Q: What does PBE0-D3(BJ)//ωB97X-D3(BJ) give for gaseous GaCpMe2 (name: (cyclopentadienyl)dimethylgallium) (remark: not checked against measurements)?
A: The adiabatic electron affinity is 0.15 eV and the E(neutral) − E(anion) at the anion's equilibrium geometry is 1.18 eV.

Q: What does optB88-vdW//rev-vdW-DF2 give for CH3OH* → CH3O* + H* on Cp-precovered Ir(111) (1.9 Cp/nm²) (lateral cell area: 1.61 nm²) (remark: the same calculation in rev-vdW-DF2 missed its lab check on clean surfaces' barriers; the layer has a lower arrangement that the search missed; it binds differently on the clean surface; the clean surface's cell may differ in width)?
A: The change in transition-state energy from the clean surface, with both energies relative to the gas is 0.04 eV.

Task: estimate the DFT-r2SCAN result for MgZnO2 (Pmc2₁) with 3.12% Cl substitution for O (1.3×10²¹ cm⁻³) (ordered alloy, periodic array of neutral dopants, site beside 2 Mg and 2 Zn, at the undoped r2SCAN lattice, site symmetry m, no spin-orbit coupling) (remark: not checked against measurements; another form is close in energy, and other methods may prefer it).
Answer: dopant-induced VB edge shift (host-core reference) -0.047 eV, spectral weight P_Km(k) of the valence band edge state 92 %, fraction of the valence band edge state on chlorine 0.4 %, doping-induced conduction band edge shift (aligned at the host cores) 0.007 eV, spectral weight retained by the conduction band edge 98 % and Cl character of the CBM 1.5 %

Task: estimate the DFT-PBEsol result for Mo transport along the coincidence interface of Ru(0001) with TiN(111), N-terminated (16:13 surface unit cells, twist angle 13.9°, in-plane strain in TiN of 0.3% and 0.3%) (remark: the same calculation in r2SCAN missed its lab check; an idealized interface).
Answer: Q = E_f + E_m along [2-1-10] (E_f = 0 if no defect must form) 4.00 eV, Q = E_f + E_m along [01-10] (E_f = 0 if no defect must form) 4.00 eV, change in diffusion activation energy from bulk to boundary (direction of lowest activation energy) -1.55 eV and minimum Q_gb plus segregation energy, relative to lattice diffusion -2.72 eV

Q: What does r2SCAN-D4/SMD//B3LYP-D4 with no outer waters give for coordination of the CH2N5⁻ anion to [Ru(CH2N5)(H2O)5]⁺ in water to yield neutral [Ru(CH2N5)2(H2O)4] and release one H2O (ligand, in any protonation state: 5-aminotetrazolate) (remark: the same calculation in ωB97M-V/SMD missed its lab check; the method's mean absolute error on like measurements is 10.1 log units)?
A: The binding constant expressed as log10 K at 25 °C is 13.9.

Task: estimate the HISS result for Mg on Hf's site next to a vacancy of O in HfZrO4 in Pc (on the O site with 2 Hf + 1 Zr neighbours at a mean 2.11 Å, net spin 0 μB at charge 0 and 1 μB at charge -1) (remark: such values missed their lab check).
Answer: E(q = 0, R_eq of q = -1) − E(q = 0, R_eq of q = 0) 1.25 eV, mean number of phonons emitted (Huang–Rhys factor) on relaxing in charge state 0 from the charge -1 geometry 35, ħΩ (charge 0, 0/-1 configuration coordinate) 30 meV, E(q = -1, R_eq of q = 0) − E(q = -1, R_eq of q = -1) 1.17 eV, mean number of phonons emitted (Huang–Rhys factor) on relaxing in charge state -1 from the charge 0 geometry 33 and ħΩ (charge -1, 0/-1 configuration coordinate) 30 meV

Task: estimate the RPBE//rev-vdW-DF2 result for HCOOH(ads) → HCOO(ads) + H(ads) on MeCp-covered Rh(211) (1.7 MeCp/nm²) (lateral cell area: 1.78 nm²) (remark: the layer has a lower arrangement that the search missed; the clean surface's cell may differ in width).
Answer: change in transition-state energy from the clean surface, with both energies relative to the gas -0.22 eV

Q: What does r2SCAN+rVV10 give for the band of the Ga-O stretch of O bonded to Ga, In and Zn (mixed with the Zn-O stretch of O bonded to two Ga and two Zn; one mode per cell) at the reacting site before the step O-H* + O-ZnEt* → (O)2Zn* + C2H6 (earlier: ZnEt2 binds at O-H and loses Et as C2H6) on OH-terminated amorphous InGaZnO4 (6.9 OH nm⁻²) (A_cell = 1.2 nm²) (remark: one small patch, and a learned potential made the glass; less sure, as it couples to atoms that were held)?
A: The contrib. of named motion to band is 31 %.